DFT results

compound	theory	electron barrier from the first layer into the second [eV]	hole barrier from the first layer into the second [eV]	calculated first layer's gap [eV]	calculated second layer's gap [eV]
interface of Zn₀.₆₈₇₅Cd₀.₃₁₂₅S₀.₃₇₅Te₀.₆₂₅ with ZnTe, pseudomorphic on ZnTe(001)	HSE06 with spin–orbit coupling	0.709	-0.208	1.488	1.989